| compound | symmetry | system | functional | result |
|---|---|---|---|---|
| Ta-Ni compound Ta8Ni | I4/mmm, no. 139 | (110) facet, 13.5 Å film | r2SCAN meta-GGA | avg. NN distance r_NN 2.746 Å; distance between the top and bottom atomic planes of the slab 11.18 Å; separation of the closest pair of atoms 2.635 Å |
| Ti5Ru2C3 | R-3m | - | r²SCAN+SOC | electronic DOS in a window of about ±0.4 eV centered on the Fermi energy 0.527 states/eV per atom |